α-cristobalite silica, (001) surface plane, 8.9 Å slab
functional: TPSS
remark: doubtful: it includes the strain energy of another functional's geometry
γ<sub>surf</sub>: 2.06 J m-2
lab value: SiO2 (amorphous): mean surface energy = 0.259 J/m² (296 K, surface in air, HF solution calorimetry)